Simulation summary

* tantalum nitride Ta$_{2}$N in P-31m, Be diffusing by the vacancy mechanism, on Ta's site, paired with a vacancy of Ta: r2SCAN (remark: not checked against measurements; activation energies built on it missed their lab check) migration barrier within the (001) plane 3.24 eV, upper bound on the 3D migration barrier 3.60 eV, highest saddle-point energy for solute jumps, relative to the most stable solute–vacancy pair 3.24 eV
* amorphous Ga-Zn oxide (Ga:Zn = 1:5), Zn atom (bonded to 4 O; 3.81 Å from the defect) at an O vacancy holding two H (charge 0; as two H on metals; the missing O was bonded to 4 Zn; nearest metals Zn at 2.0 Å, Zn at 2.1 Å, Zn at 2.4 Å, Zn at 2.8 Å and Zn at 2.9 Å): r2SCAN (remark: such values missed their lab check; a learned potential made the glass; includes a lasting rearrangement of the glass) ⁶⁷Zn NQCC (C_Q) 20.0 MHz, quadrupolar asymmetry 0.89